DFT results

Ni5Ag (space group Cmmm)
functional: PET-OMat-S (machine-learned potential)
mean atomic volume: 11.9 Å³/atom

monoclinic HgMgZnS2Se (space group Pm, #6)
functional: DFT-r2SCAN
mean atomic volume: 23.7 Å³/atom

Mo3TiC2Sn2 (space group P3m1)
functional: DFT-r2SCAN
mean atomic volume: 14.8 Å³/atom

rhombohedral ordered Ga0.5Al0.5P0.75As0.25 (space group R3m, #160)
functional: PET-OMat-S (machine-learned potential)
mean atomic volume: 21.5 Å³/atom

monoclinic ordered InCl0.4Br0.6 (space group C2/m, #12)
functional: DFT-PBEsol
mean atomic volume: 32.7 Å³/atom

tetragonal ZnSnP2 (space group P-4m2, #115)
functional: LAK
mean atomic volume: 23.5 Å³/atom

rhombohedral GaSF (space group R3m, #160), at a pressure of 6 GPa
functional: vdW-DF-cx
mean atomic volume: 16.9 Å³/atom

cubic Ra2TlTaO6 (space group Fm-3m, #225)
functional: PET-MAD-S 1.6 (machine-learned potential)
mean atomic volume: 15.8 Å³/atom

monoclinic Lu2Pt2Al (space group C2/m, #12)
functional: HISS
mean atomic volume: 19.9 Å³/atom

rhombohedral BiGaF6 (space group R-3, #148)
functional: DFT-HSE06
mean atomic volume: 16.5 Å³/atom

tetragonal Pt2AgCu5 (space group I4/mmm, #139)
functional: DFT-PBEsol
mean atomic volume: 13.0 Å³/atom

cubic TiNiCo4 (space group F-43m, #216)
functional: r2SCAN+rVV10
remark: doubtful
mean atomic volume: 11.7 Å³/atom

orthorhombic HfZr2NbN4 (space group Pmmm, #47)
functional: DFT-r2SCAN
mean atomic volume: 11.6 Å³/atom

monoclinic Ca2MgPd2 (space group C2/m, #12)
functional: DFT-HSE06
mean atomic volume: 23.1 Å³/atom

monoclinic Mo2SnPbO8 (space group P2_1, #4)
functional: DFT-PBEsol
mean atomic volume: 16.2 Å³/atom

tetragonal CaMgZn2Al (space group I-4m2, #119), (001) in-plane biaxial strain of +0.75%
functional: DFT-HSE06
mean atomic volume: 21.4 Å³/atom